Calculated properties

Crystal & Symmetry & Theory & Largest atom-resolved magnetic moment [Bohr magnetons] & Saturation magnetic polarisation J_s [T] & Lowest energy among non-FM spin configurations, referenced to FM [meV per magnetic atom] \\
\hline
Mo(OH)3 & P1 & PBE & 0.61 & 0.00 & -756 \\